Q: What does EAM (force field) give for WPd3Au (Cm)?
A: The atomic volume is 16.0 A^3/atom.

Q: What does HSE06+D3(BJ) give for Mo5S6Se4 (Cm)?
A: The calculated largest gap near E_F is 1.435 eV and the calculated highest occupied to lowest unoccupied eigenvalue gap is 1.435 eV.

Q: What does r2SCAN+SOC give for ordered Hf₀.₅Zr₀.₅Ge (Pmc2₁, orthorhombic) (remark: doubtful: it includes the strain energy of another functional's geometry)?
A: The formation energy is -0.79 eV/atom.

Q: What does SOGGA give for Ga_In (site 1 of 2) in Al₄In₂N₅As (P3m1, trigonal) (1 of 6 replaced)?
A: The substitution energy is -1.43 eV.

Task: estimate the LDA result for cadmium cyanamide(112̄0) (R3̄m, rhombohedral) (film 15.9 angstroms in thickness).
Answer: VBM depth below vacuum 5.26 eV

Q: What does HSE06 give for La₄PSe₂S (I4/mmm, tetragonal)?
A: The calculated bandgap is 0.00 eV.

Q: What does PBEsol give for neutral V_Cd (site 7 of 7) in Cd₇Se₆Te (R3m, rhombohedral) (42-atom supercell, elemental reference states)?
A: The formation energy E_f is 3.24 eV.

Q: What does WC give for SnCu₂S₂Se (Cmc2₁, orthorhombic)?
A: The calculated bandgap is 0.00 eV.

Q: What does PET-OMat-S (machine-learned potential) give for BiCu₄Sr₄Sb₃ (Imm2, orthorhombic)?
A: The atomic volume is 26.9 A^3/atom.

Q: What does MACE-MPA-0 (machine-learned potential) give for Au₆Pd₂Hf(100) (C2/m, monoclinic) (film 11.7 angstroms in thickness)?
A: The surface formation energy is 0.84 J m⁻².

Q: What does PBEsol give for La2Rh2Au (P4/mbm)?
A: The formation energy is -0.68 eV/atom.

Task: estimate the r2SCAN result for neutral Va_C (next to 5 Ta and 1 Ti) in VTiTa₃C₅ (I4mm, tetragonal) (periodic cell with 50 atoms).
Answer: average outward displacement of the defect's nearest neighbors 0.081 Å and maximum atomic displacement in the host lattice 0.203 Å

Task: estimate the LDA result for a (001) film of CaMgF4 (about 8 Å thick (on the ordered crystal's own axes), with Br for the outermost F).
Answer: CBM depth below vacuum 2.98 eV

Q: What does HSE06 give for a neutral Sr vacancy (5-fold site) in Ba2Sr3In5Sn (P-6m2) (33-atom cell, from the pure elements) (remark: doubtful: it includes the strain energy of another functional's geometry)?
A: The formation energy E_f is 2.07 eV.

Q: What does r2SCAN+SOC give for neutral Ta_Al in Al₂ZnTa (P4/mmm, tetragonal) (periodic cell with 32 atoms)?
A: The DOS near E_F (about ±0.4 eV) is 0.361 states/eV per atom.

Q: What does r2SCAN give for W₁₃Nb₃ (Amm2, orthorhombic)?
A: The DOS near E_F (about ±0.4 eV) is 0.383 states/eV per atom.

Q: What does rVV10 give for an ultrathin sheet of Sn₃Nb₂S₇Se₃ (Cm, monoclinic) (2 monolayers) (remark: doubtful)?
A: The CBM depth below vacuum is 5.64 eV.

Q: What does PET-OMAD-S+D3(BJ) (machine-learned potential) give for Cd4Se3Te (Cm)?
A: The atomic volume is 28.6 A^3/atom.

Q: What does MS-PBEl give for Al₃RhIr₂Hf₃(101̄0) (P6̄2m, hexagonal) (film 6.2 angstroms in thickness)?
A: The DOS near E_F (about ±0.2 eV) is 0.797 states/eV per atom.

Task: estimate the HSE06 result for Hf_Zr in PtZr₂Si₂ (C2/m, monoclinic) (1 of 14 replaced).
Answer: substitution energy 0.29 eV

Q: What does r2SCAN give for Si_As in AlIn₂As₂Sb (I4̄m2, tetragonal) (1 of 10 replaced)?
A: The a is 4.280 Å, the unit-cell parameter c is 18.61 Å, the average nearest-neighbor distance at the 4-coordinate dopant site is 2.507 Å and the per-atom volume change ΔV/V_0 is -0.090 %.

Task: estimate the HSE06 result for zinc cyanamide(110) (I4̄2d, tetragonal) (film 6.2 angstroms in thickness) (remark: doubtful: the cells may differ in a second way, such as a distortion that only some of them made, so their differences needn't come from the stated change).
Answer: VBM depth below vacuum 7.01 eV

Q: What does SCAN give for ReRa₂AgS₆ (Fm3̄m, cubic)?
A: The DOS near E_F (about ±0.4 eV) is 0.713 states/eV per atom.

Task: estimate the r2SCAN+rVV10 result for an ultrathin sheet of ordered GaSe₀.₅S₀.₅ (Pm, monoclinic) (1 ML).
Answer: CBM depth below vacuum 3.57 eV

Task: estimate the r2SCAN result for Ga₃Mn₃Pt₂PdBa₃ (Cm, monoclinic).
Answer: DOS near E_F (about ±0.4 eV) 0.453 states/eV per atom, spin polarization ratio near the Fermi energy 14.93 %, largest atomic spin magnetic moment 4.050 μB and alloy formation enthalpy from the R3m parent compounds BaPdMnGa and BaPtMnGa -0.152 meV/atom

Q: What does HSE12s give for vanadium dioxide(R)?
A: The largest atomic spin magnetic moment is 0.890 μB.

Task: estimate the HSE06 result for GaSi2P (I-42d).
Answer: formation energy -0.05 eV/atom

Task: estimate the HISS result for InZnAu₄Sr (I4̄m2, tetragonal).
Answer: calculated bandgap 0.00 eV

Q: What does r2SCAN+SOC give for Ga₂CuPtCa (I4̄m2, tetragonal)?
A: The DOS near E_F (about ±0.2 eV) is 0.458 states/eV per atom.

Task: estimate the SOGGA result for As_Te in ordered Mg₀.₅Cd₀.₅S₀.₇₅Te₀.₂₅ (R3m, rhombohedral) (1 of 4 replaced).
Answer: substitution energy 1.40 eV

Task: estimate the r2SCAN+rVV10 result for an ultrathin sheet of tungsten dichloride dioxide (Cc, monoclinic) (1 ML).
Answer: average nearest-neighbor distance ⟨d_NN⟩ 1.973 Å, thickness t measured between outermost atomic centres 4.527 Å, a 3.867 Å and cell length b 7.629 Å

Task: estimate the r2SCAN result for a slab cut parallel to the (100) plane of Zn₄Pt₂Ba (~8 Å thick, indexed on the ordered crystal's axes, outermost Zn replaced by Mg).
Answer: calculated bandgap 0.00 eV